With hybrid DFT (HSE06), we obtain for a substitutional Zn impurity at the Al site adjacent to a substitutional Zn impurity at the Al site in corundum (aluminum oxide) (charge -1, spin 1/2, about C1 symmetry, nucleus: O with 3 Al at 1.82 to 1.95 Å and 1 Zn at 2.15 Å, 2.78 Å from the atom with the most spin) (remark: HSE06, which gave the structure, may spread the hole too far) a smallest-magnitude principal value of the ¹⁷O hyperfine tensor of 2.43 MHz, a ¹⁷O A-tensor eigenvalue of intermediate magnitude of 2.52 MHz, a ¹⁷O A-tensor eigenvalue of largest magnitude of -37.6 MHz and a core contribution to the ¹⁷O Fermi contact term of 11.1 MHz.
With hybrid DFT (HSE06), we obtain for a substitutional Si impurity at the Hf site adjacent to a substitutional Si impurity at the Hf site in ferroelectric orthorhombic hafnia (charge +1, spin 1/2, about C1 symmetry, nucleus: O with 1 Si at 1.65 Å and 2 Hf at 2.17 to 2.31 Å, 2.53 Å from the atom with the most spin) (remark: a lower, rearranged state exists; the electron may be partly the host's own) a smallest-magnitude principal value of the ¹⁷O hyperfine tensor of -6.06 MHz, a ¹⁷O A-tensor eigenvalue of intermediate magnitude of -6.36 MHz, a ¹⁷O A-tensor eigenvalue of largest magnitude of -39.9 MHz and a core contribution to the ¹⁷O Fermi contact term of 9.10 MHz.
Calculations on a substitutional Ti impurity at the Hf site adjacent to an O-site vacancy in zircon-type hafnium silicate (charge +1, spin 1/2, about Cs symmetry, nucleus: O with 1 Si at 1.65 Å, 1 Hf at 2.19 Å and 1 Ti at 2.19 Å, 2.19 Å from the atom with the most spin) with hybrid DFT (HSE06) yield a smallest-magnitude principal value of the ¹⁷O hyperfine tensor of 2.79 MHz, a ¹⁷O A-tensor eigenvalue of intermediate magnitude of 6.47 MHz, a ¹⁷O A-tensor eigenvalue of largest magnitude of 7.07 MHz and a core contribution to the ¹⁷O Fermi contact term of 0.02 MHz.
With hybrid DFT (HSE06), we obtain for a substitutional Sc impurity at the Mg site adjacent to a Mg-site vacancy in rock-salt magnesium oxide (charge +1, spin 1, about C2v symmetry, nucleus: O with 6 Mg at 2.08 to 2.14 Å, 2.94 Å from the atom with the most spin, mean of 4 alike) (remark: HSE06, which gave the structure, may spread the hole too far) a smallest-magnitude principal value of the ¹⁷O hyperfine tensor of 1.48 MHz, a ¹⁷O A-tensor eigenvalue of intermediate magnitude of 1.51 MHz, a ¹⁷O A-tensor eigenvalue of largest magnitude of -6.13 MHz and a core contribution to the ¹⁷O Fermi contact term of 2.03 MHz.